r2SCAN+rVV10 gives P4/nmm PbClF(001) on I41/amd YPO4(110) a work of separation of 0.441 J/m², a shortest distance across of 2.65 Å and an interface dipole of -0.111 eV.
r2SCAN+rVV10 with HSE06 band edges predicts that the hexagonal BN(0001)/B3 BeTe(110) heterojunction has a valence offset (film less substrate) of -1.58 eV and a conduction offset (film less substrate) of 1.55 eV.